Calculated properties

EuGe3 [No. 194] by PET-OMat-S (machine-learned potential) -> formation energy per atom -0.38 eV atom⁻¹
CuRu2Ti3 [No. 139], I4/mmm site ordering, fraction of unlike pairs = 67% by LDA (remark: doubtful: it includes the strain energy of another functional's geometry) -> formation energy per atom -0.47 eV atom⁻¹